DFT results

* chalcopyrite CuInTe2: HSE06 with spin-orbit coupling HSE06 single-axis weight of the spin polarisation at the bottom of the conduction band 50 %, overall proportion of CBM spin polarization along one axis from HSE06 50 %, valley splitting energy at the top of the valence band with the HSE06 hybrid functional 0.000 meV, HSE06+SOC band gap indirectness (E_dir − E_g) 0.00 eV